With r2SCAN+rVV10, we obtain for Na2CaTiS4 in C2, no. 5 an energy of formation of -1.72 eV/atom.
Calculations on CaCu5-type SrCu5 in P6/mmm, no. 191 with r²SCAN yield an energy of formation of -0.05 eV/atom.